Compound; Space group; Case; Functional; Remark; Result
ErNa3Cl6; Pca21, no. 29; element: Na, temperature: 600, vacancies: 2; PET-OMat corrected by r2SCAN+rVV10, by classical dynamics; -; "log10 of the Na tracer diffusion coefficient (or its upper bound) at 600 K with 2% Na vacancies, from MD with a DFT-corrected potential -5.61 cm²/s; base-10 logarithm of the partial ionic conductivity of sodium at 600 K with 2% of Na sites unoccupied (value or upper bound) -0.86 log₁₀ of S/cm; Na diffusion activation energy Ea (2% of Na sites vacant, MD with a DFT-corrected MLIP) 0.35 eV"
DyNa2Cl5; P21/c, no. 14; element: Na, temperature: 600, vacancies: 2; PET-OMat corrected by r2SCAN+rVV10, by classical dynamics; -; "log10 of the Na tracer diffusion coefficient (or its upper bound) at 600 K with 2% Na vacancies, from MD with a DFT-corrected potential -6.20 cm²/s; base-10 logarithm of the partial ionic conductivity of sodium at 600 K with 2% of Na sites unoccupied (value or upper bound) -1.52 log₁₀ of S/cm; Na diffusion activation energy Ea (2% of Na sites vacant, MD with a DFT-corrected MLIP) 0.72 eV"
Al2NaF7; Imma, no. 74; element: Na, temperature: 600, vacancies: 2; PET-MAD corrected by r2SCAN, by classical dynamics; perhaps an upper limit; log10 of the Na tracer diffusion coefficient (or its upper bound) at 600 K with 2% Na vacancies, from MD with a DFT-corrected potential -7.14 cm²/s